Computed values

formula; case; theory; remark; result
TiN(111), with a full layer of NH in the places of the next N; reaction N-H* + SiH2Cl2 → N-SiH2Cl* + HCl (first ligand exchange), 0.93 nm² cell; transition-state theory on r²SCAN+rVV10; this method missed its lab check on barriers; "log10 of the rate of crossing the barrier in s⁻¹ (from the gas at 1 Torr, per free site, 100 °C) -1.8; log10 of the rate of crossing the barrier in s⁻¹ (from the gas at 1 Torr, per free site, 200 °C) -1.2; log10 of the rate of crossing the barrier in s⁻¹ (from the gas at 1 Torr, per free site, 300 °C) -0.8; log10 of the rate of crossing the barrier in s⁻¹ (from the gas at 1 Torr, per free site, 400 °C) -0.5; log10 of the rate constant of crossing the barrier in s⁻¹ (from the adsorbed state, 100 °C) 4.9; log10 of the rate constant of crossing the barrier in s⁻¹ (from the adsorbed state, 200 °C) 6.3"
aqueous cleavage of the Si-O bond of Si(OH)F2-OH by F⁻ with NH4⁺; 3 additional explicit water molecules, 1 M preassociated etchant, associative pathway; LC-ωPBE-D3(BJ)/SMD//B3LYP-D4; "this method missed its lab check; in ωB97M-V/SMD it lies below a neighboring minimum, so is no barrier from that side"; Gibbs energy of the second transition state relative to the separated reactants (2 H transfers, 25 °C) 29.1 kJ/mol
α-cristobalite SiO₂(101) surface with 4.9 single silanol groups per nm²; band of the O-H stretch of weakly hydrogen-bonded OH bonded to Hf and Si (one mode per cell) at the reacting site after the step O-HfCl3* + H → O-HfCl2* + HCl (earlier: HfCl4 binds at O-H and loses Cl as HCl), slab model with a cell area of 1.6 nm²; rev-vdW-DF2; the product may have lower forms; mean length of the stretching bonds 0.987 Å
third intermediate along the aqueous H₂PO₄⁻ etching pathway of silicon nitride, modeled as Si-N bond cleavage in the Si(NH₂)F₂-NHSiH₃ cluster; "3 further explicit waters, etchant at 1 mol/L, associative path; at this point: adduct"; ωB97M-V/SMD//B3LYP-D4; -; "Si-N Wiberg bond order (bond to the leaving group) 0.46; intrinsic atomic orbital charge on the central Si 1.88 e; intrinsic atomic orbital charge on the leaving N -0.92 e"